Computed values

A surface Ni atom (bonded to 4 Si, and to S of the adsorbate; 0.2 Å above the adsorbate-free surface's top heavy atom; one of 2 alike) beside intact adsorbed H2S on NiSi(010) (clean surface, Pnma indexing, b = shortest axis) (adsorbed at a surface density of 0.89 × 10¹⁴ per cm²) was studied in r²SCAN on r²SCAN+rVV10 geometries (remark: the thin slab distorts; the surface is metastable, as it has a lower form; at best metastable, as a reacted form is lower; a bond of the surface opens), where its Bader effective charge of nickel in the ground state equals -0.30 e, its final-state partial charge on Ni from Bader analysis, including the charge of the core hole equals 0.04 e and its highest minus lowest initial-state Ni 2p3/2 core-level shift (CLS) among like atoms equals 0.07 eV.
A surface Ni atom (bonded to H, 6 Al and 4 Ni; 0.2 Å below the adsorbate-free surface's top heavy atom) beside reacted B2H6 (split into B2H5 (on Al and Ni) and H (on Ni)) on bare NiAl(110) (coverage 1.08 per nm²) was studied in r²SCAN on r²SCAN+rVV10 geometries (remark: other products may be lower), where its Bader effective charge of nickel in the ground state equals -1.44 e and its final-state partial charge on Ni from Bader analysis, including the charge of the core hole equals -0.68 e.